compound  symmetry  system  functional  remark  result
mercuric sulfate  #31  (100) face, 6.6 Å thick film  DFT (LDA)  -  surface energy 0.47 J/m2
α-NiS  P63/mmc  (10-10) surface, 9.0 Å film  DFT (r2SCAN)  -  density of states within about 0.2 eV of the Fermi level 0.703 states/eV per atom
tetragonal tungsten trioxide  #129  Nb<sub>W</sub> center, x_Nb = 12.5%  DFT (r2SCAN)  doubtful  lattice constant c 3.959 Å
ordered SnS<sub>1.75</sub>Se<sub>0.25</sub>  #8  -  PBE+D3  -  volume 23.8 Å³/atom
rubidium tetrafluoroborate  #63  -  hybrid DFT (HSE06)  -  calculated widest gap near the Fermi level 9.745 eV; calculated gap between filled and empty levels 9.745 eV
TiClF  #194  (11-20) face, 8.1 Å thick film  DFT (r2SCAN)  -  net magnetic moment 0.33 μB/atom
TiGeSi<sub>2</sub>N<sub>4</sub>O<sub>2</sub>  #1  -  r2SCAN+D3(BJ)-ATM  doubtful  mean electron effective mass 2.15 m_e
BAl<sub>3</sub>P<sub>2</sub>As<sub>2</sub>  #156  neutral V<sub>P</sub> center (next to 4 Al), 32-atom supercell  DFT (r2SCAN)  -  mean outward shift of the defect site's first shell of neighbours -0.149 Å; largest shift of a host atom 0.235 Å